Calculated properties

Within DD-RSH-CAM, the Pt_Ca defect in CaF₂ (Fm3̄m) (remark: this charge state isn't settled) is found to have a dNN(Pt–F) at q = -3 of 2.27 Å, a displacement of Pt from the lattice site in charge state -3 of 1.14 Å, a dNN(Pt–Ca) at q = -4 of 2.77 Å and a displacement of Pt from the lattice site in charge state -4 of 1.30 Å.